Simulation summary

[Ni(C6H15NO3)(H2O)2]2+ cation in aqueous media, octahedral, triplet, ligand bound by 3 alcohol OH and 1 amine N, protonated at coordinated alcohol O ×3; ligand, in any protonation state: triethanolamine | ωB97M-V/SMD//B3LYP-D4 with no outer waters | Wiberg bond index (WBI) for Ni–N(amine) 0.23 | lowest Wiberg bond order from Ni to the ligand's alcohol OH 0.15 | highest Wiberg bond order from Ni to the ligand's alcohol OH 0.17 | smallest Ni–O(water) Wiberg bond index (WBI) 0.15 | greatest Ni–Ow Wiberg index among the water ligands 0.17